DFT results

According to HSE06, a defect pair of Si replacing Al and Hf replacing Al (Si_Al–Hf_Al) in alpha-alumina (space group No. 167) (charge -1, spin 1/2, about C3 symmetry, nucleus: Al with 6 O at 1.78 to 1.99 Å, 3.0 Å from the atom with the most spin, mean of 3 alike) (remark: this charge is never the stable one) has a quadrupole coupling constant CQ(²⁷Al) of -5.57 MHz, an EFG asymmetry parameter η of 0.50, a local spin population from Voronoi analysis of 0.003 electrons, a spin-up minus spin-down s occupation in the atom's PAW sphere of 0.001 electrons and a p contribution to the site's PAW-sphere spin magnetisation of 0.001 electrons.
At the RPBE//rev-vdW-DF2 level, the reaction CH3OH* → CH3O* + H* on Ru(10-15) precovered with 8.9 CO per nm² (1.35 nm² cell) (remark: the layer rearranges into a higher form than its reference, and a lower one may exist; the search may have missed a lower arrangement of the layer) shows a reverse barrier referenced to the products adsorbed separately of 1.02 eV and a ΔEa,app (covered − clean), with gas-phase reference states of 0.71 eV.
At the ωB97X-V level, the vapor-phase oxidative addition (OA) step Ni(CO)3 + N2H4 → Ni(NH2)2(CO)3 (remark: a species has a lower, rearranged form; a species is a high-lying triplet, not what would really form) shows a Hirshfeld partial charge on Ni in the reaction product of 0.14 e.
At the HSE06-D3(BJ)//r2SCAN+rVV10 level, the ligand transfer F* + AlCl(CH3)2 → CH3* + AlFCl(CH3), which hands CH3 to a top In atom (originally bonded to 3 O and 3 F; already with 2 CH3 in place of as many F; already 2.7 Å from its original site) on bixbyite-structure In2O3(111) fluorinated to 3.4 F per nm² (1.78 nm² supercell) (remark: r2SCAN+rVV10 missed its lab check on barriers; other bonds change too; the barrier may be largely the molecule's release from another site) shows a reverse reaction barrier with the products still adsorbed of 1.36 eV.
According to HSE06 on r2SCAN geometries, a Zn atom (bonded to 4 O; 3.25 Å from the defect) at interstitial H (charge +1; as a hydroxyl; nearest metals Ga at 2.4 Å, In at 2.6 Å, In at 2.8 Å, In at 2.9 Å and Zn at 3.2 Å) in amorphous In-Ga-Zn-O (In:Ga:Zn = 10:1:1) (remark: such values missed their lab check; a learned potential made the glass; includes a lasting rearrangement of the glass) has a nuclear quadrupole coupling constant C_Q of ⁶⁷Zn of 17.8 MHz.
According to r2SCAN ΔSCF on r2SCAN+rVV10 geometries, an N atom (in C2H6N; bonded to 2 C, and to 2 Cu of the surface) of the adsorbed product of the step Ta(NMe2)5 → Ta(NMe2)4* + NMe2* on bare Cu(111) (coverage 1.14 per nm²) (remark: its lab check passed, but had no case like this; the product may have lower forms; the hole is probably overscreened in this small cell) has a N 1s binding energy (referenced to the Fermi level, calibrated to one measured line) of 397.85 eV.
According to r2SCAN+rVV10, the Mo/o-Hf0.5Zr0.5O2/Mo stack in short circuit ((001)-oriented Pca2_1 film, (110)-oriented metal) (8 cation planes thick, ordered alloy, bcc Mo strained to fit the film, abrupt single-domain model, polarization counted from cubic fluorite, with Zn in place of all the outermost cations and 1 O removed for each outermost cation at its top interface, polarized away from the top interface, planes counted from the interface that the polarization points away from) (remark: not checked against measurements) has an average Bader charge of the cations in cation plane 1 of 0.81 e, an average Bader charge of the cations in cation plane 2 of 2.66 e, an average Bader charge of the cations in cation plane 3 of 2.68 e, an average Bader charge of the cations in cation plane 4 of 2.68 e, an average Bader charge of the cations in cation plane 5 of 2.68 e and an average Bader charge of the cations in cation plane 6 of 2.68 e.
According to PBEsol, Be-doped antipolar orthorhombic Pbca HfO2 with 3.12% Be on the cation sites and 1.56% charge-compensating O vacancies on the O sites (epitaxial constraint: polar phase (111), biaxial strain +2%, orientation of lowest energy for this phase, 1 SQS, Hf31BeO63) (remark: not checked against measurements) has an energy difference from the polar Pca2_1 film, E − E_film(Pca2_1) of 6.0 meV per formula unit.